Computed values

- IrPtGe2 (Pmn21), (100) surface, 9.1 Å film: DFT (LDA) electron work function 5.1 eV